Mn$_4$Ni$_7$Sn$_6$ intermetallic in Im$\bar{3}$m | r2SCAN | total magnetic moment per atom 1.08 μB per atom
GeO2 in Pbca | r2SCAN | crystal density 5.96 g/cm^3 | atomization energy per atom 4.90 eV atom⁻¹ [experimental value: GeO2 (phase not stated): density = 4.28 g/cm³, cohesive energy = 5.01 eV per atom (heats of formation)]
neodymium ruthenium germanide Nd$_3$Ru$_4$Ge$_{13}$ in Pm$\bar{3}$n, compare: mixture | LDA (remark: 4f levels left out) | LDA equilibrium volume 17.94 Å³/atom | E$_f$ (LDA) -0.475 eV atom⁻¹
indium aluminum oxide In$_2$Al$_4$O$_9$ in P$\bar{3}$c1 | r2SCAN | total magnetic moment per atom 0.00 μB per atom
ThAu$_2$Al$_2$ intermetallic in P4/nmm, (112) surface | r2SCAN | E$_{ad}$ (intact NH$_3$, r2SCAN) -1.22 eV
cubic SrNbO$_3$, (100) surface | r²SCAN+rVV10 | work function Φ 2.45 eV
sodium cobalt nitride Na$_2$CoN in P$\bar{3}$m1 | r2SCAN | maximum on-site magnetic moment 1.37 μ_B | magnetisation μ$_{0M}$ 0.00 T | energy advantage of parallel spin alignment over the best alternative arrangement -352 meV per magnetic atom
radium tin oxide RaSnO$_3$ in Pm$\bar{3}$m | G0W0@r²SCAN (with r²SCAN's spin-orbit coupling added) | smallest direct bandgap in single-shot GW (G₀W₀) with spin–orbit effects 2.43 eV | calculated G₀W₀+SOC gap difference E$_g$(direct) − E$_g$(fundamental) 0.05 eV
CaAlSbTe in P63mc, (11-20) surface | r²SCAN+rVV10 | γ$_{surf}$ 0.57 J/m2
Ba3Zr2O7 in I4/mmm, (001) surface | the study of adsorption in HSE06 (starting from r²SCAN's structures) | adsorption energy E$_{ads}$ of F at the HSE06 level 0.88 eV
titanium tantalum nitride Ti$_9$Ta$_7$N$_{24}$ in R$\bar{3}$ | r2SCAN | shear modulus μ 123 GPa | elastic modulus 318 GPa
Ba$_2$Pb$_2$As$_2$O in R$\bar{3}$m | vdW-DF3-opt2 | exfoliation energy per unit area 24.1 meV/Å² | monolayer ionization potential 4.50 eV | areal magnetization of an isolated monolayer 0 μB per nm² | calculated offset of the lowest direct gap above the band gap E$_g$ in a free-standing single layer 0.00 eV | calculated E$_g$(monolayer) − E$_g$(bulk) 0.74 eV
CaCu$_9$In$_2$ intermetallic in P4/mbm, (100) surface | r2SCAN | γ$_{surf}$ 1.31 J/m2
BaZnAs2 in Pnma | r²SCAN+rVV10 | atomic volume 24.9 Å³/atom
nickel palladium silicide NiPdSi in P4/nmm | r2SCAN | total magnetic moment per atom 0.00 μB per atom
Mg$_2$BeAsCl$_3$ in P$\bar{3}$m1 | r2SCAN | crystal density 2.73 g/cm^3 | E$_{hull}$ (compound itself excluded from the hull) 12 meV atom⁻¹ | atomization energy per atom 3.52 eV atom⁻¹
YTeBr in Pnma | r²SCAN+rVV10 | ΔE$_f$ -1.79 eV atom⁻¹
LaHf$_2$NbC$_2$N$_2$ in R$\bar{3}$m | r2SCAN | ΔE$_f$ -1.31 eV atom⁻¹
LiSr6La2V3O16 in Cm, (010) surface | r²SCAN+U | H adsorption energy at an anion site -1.11 eV
ordered HgIn$_{0.5}$GaAl$_{0.5}$S$_4$ in P2 | HSE06+D3 | ΔE$_f$ -0.73 eV atom⁻¹
SrPbTe2 in I41/amd | DD-r²SCANH with spin-orbit coupling | calculated E$_g$ 1.38 eV
sodium scandium zirconium sulfide Na$_3$Sc$_8$Zr$_3$S$_{16}$ in P6$_3$/mmc | r2SCAN | incompressibility 66 GPa
ZnSiN2 in I-42d | r2SCAN | calculated smallest valence-to-conduction band separation at the same k-point 3.91 eV
CaPt$_2$Ga$_2$ intermetallic in I4/mmm | r2SCAN | shear modulus μ 46 GPa | elastic modulus 121 GPa
zinc scandium selenide ZnSc$_2$Se$_4$ in P6$_3$mc | r²SCAN+rVV10 | ΔE$_f$ -1.62 eV atom⁻¹
AlTi$_4$Ge$_2$AsO$_{16}$ in Cmmm, (100) surface | HSE06, as a correction to r²SCAN+rVV10 | ionization energy (HSE06) 8.57 eV | HSE06 electron affinity of the most stable surface 5.66 eV
TiRu7O16 in Immm, (010) surface | r2SCAN | γ$_{surf}$ 1.19 J/m2
Cs$_2$K$_2$MgIn$_2$As$_4$ in Pccm | r2SCAN | ΔE$_f$ -0.66 eV atom⁻¹
ordered Ta$_{0.75}$Nb$_{0.25}$O$_5$As in P2$_1$ | r2SCAN | shear modulus μ 36 GPa | elastic modulus 87 GPa
barium ruthenium iridium arsenide BaRuIrAs$_2$ in I$\bar{4}$m2, (001) surface | r2SCAN | γ$_{surf}$ 0.66 J/m2
Ca$_{15}$Mg$_6$Sb$_4$As$_2$S$_{12}$ in P3 | r²SCAN+rVV10 | crystal density 2.99 g/cm^3 | E$_{hull}$ (compound itself excluded from the hull) 133 meV atom⁻¹ | atomization energy per atom 4.29 eV atom⁻¹
lithium thallium titanium selenide Li$_3$TlTiSe$_4$ in Pnma | r²SCAN+rVV10 | total magnetic moment per atom 0.00 μB per atom